Computed values

As substituting for N (next to 3 Hf and 3 Sc) in Sc5Hf3N8 (space group R-3m) (1 in 16) was studied in MACE-MPA-0 (machine-learned potential), where its substitution energy equals 5.22 eV.